Calculated properties

the Ti$_2$HfCN$_2$(10$\bar{1}$0) surface [P$\bar{3}$m1] (d$_{slab}$ = 5.3 Å) was studied in MACE-MPA-0 (machine-learned potential), where its surface energy per unit area equals 2.96 J/m^2.

A 2D sheet of BiSb$_3$Se$_3$Te$_3$ [Cm] (2L) was studied in r²SCAN+D3(BJ), where its EA equals 4.60 eV.

Within optB88-vdW, AgNiAl [I4mm] is found to have a near-Fermi-level density of states (DOS, window half-width ≈ 0.2 eV) of 0.393 states/eV per atom and an average electron speed at the Fermi level of 7.268 10⁵ m/s.

Within DFT (PBE), TaNbO5 [Pm] is found to have an a-axis lattice constant of 3.867 angstrom, a unit-cell edge length b of 3.880 angstrom and a cell length c of 6.839 angstrom.